r2SCAN with hybrid band edges predicts that amorphous SiO2 on 4H-SiC (remark: a learned potential made the glass) has a valence-band edge of 4H-SiC above that of SiO2 of 3.52 eV. As measured, the interface of SiO2 with SiC (4H) has a valence band offset of 2.9 eV (SiC's edge is the higher, (0001) face, internal photoemission).
r2SCAN+rVV10 with HSE06 band edges gives Cmcm TiSi2(010) on Fm-3m Na2Te(111) (remark: this method failed a lab check: a barrier's change between two metals on one substrate) a Schottky barrier to the conduction band of 0.650 eV and a Schottky barrier to the valence band of 2.07 eV.
r2SCAN+rVV10 with HSE06 band edges gives the cubic Pd3Sn(100)/cubic CaS(100) interface (remark: this method failed a lab check: a barrier's change between two metals on one substrate) a Schottky barrier to the conduction band of 1.14 eV and a Schottky barrier to the valence band of 2.26 eV.
r2SCAN+rVV10 predicts that monoclinic Hg4InGa7O16 [C2/m, #12] has a net magnetic moment μ of 0.00 μB/atom.